ScPtAl in Pnma, (001) surface, 7.5 Å film; HSE; work function Φ: 3.60 eV
TiAl₂ in #141, Mo_Al defect (next to 8 Al and 4 Ti), 1 out of 16; r2SCAN+rVV10; density of states within about 0.4 eV of the Fermi energy: 0.462 states/eV per atom